{"formula": "wurtzite aluminum nitride", "case": "substitutional scandium impurity at the aluminum site complexed with a substitutional carbon impurity at the nitrogen site (Sc_{Al}–C_{N}), charge 0, spin 1/2, about C3v symmetry, nucleus: N with 4 Al at 1.88 to 1.90 Å, 3.16 Å from the atom with the most spin, mean of 6 alike", "xc": "HSE06", "principal ¹⁴N hyperfine value (smallest in size) [MHz]": -0.20, "principal ¹⁴N hyperfine value (middle in size) [MHz]": -0.50, "principal ¹⁴N hyperfine value (largest in size) [MHz]": -0.55, "core-polarization part of the isotropic ¹⁴N hyperfine coupling [MHz]": 0.01}